Simulation summary

- Zn₄S₂SeTe [P3m1]: Stillinger-Weber (force field) bulk modulus 98 GPa
- CdSnO₃ [R32], under biaxial strain of -3% in the (0001) plane: DFT (PBEsol) mean in-plane stress, positive in tension -9.012 GPa
- Re₃Co₃Pt₂ [P6̄m2]: DFT (PBE) net magnetic moment 0.34 μB/atom
- InGa₂PSb₂ [I4̄m2]: PET-MAD-S 1.6 (machine-learned potential) shear modulus (Hill average) 28.12 GPa, Young's modulus (Hill average) 71.57 GPa, elastic constant C11 94.41 GPa, elastic constant C12 22.90 GPa, elastic constant C13 39.40 GPa, elastic constant C33 80.30 GPa
- Bi2Te3 [R-3m]: PBE+D3(BJ) lattice constant a 4.380 Å, lattice constant c 30.18 Å, density 7.956 g/cm³, mean distance to the nearest neighbour 3.100 Å; vs expt.: a = 4.39, c = 30.502 Å (tetradymite-type), density = 7.859 g/cm³ (hexagonal, 298 K)
- Pt₂Ni₂GeSi₃ [Pm], uniaxial strain ε = -0.75% along [100]: DFT (PBE) lattice constant a 5.411 Å, lattice constant b 3.514 Å, lattice constant c 5.952 Å, density 9.749 g/cm³, mean distance to the nearest neighbour 2.350 Å, shortest distance from Ni to its first shell of neighbours 2.323 Å
- wurtzite AlN, uniaxial strain ε = -1% along [0001]: GW (G0W0 from PBEsol) (remark: doubtful: the result may have an error that comes from the set-up or the analysis) calculated band gap 5.92 eV; vs expt.: unstrained AlN (wurtzite, P63mc): band gap = 6.2 eV (298 K)
- In₂Ga₂AlAs₅ [R3m], R3m ordered phase, 21% dissimilar pairs: DFT (PBEsol) volume 24.9 Å³/atom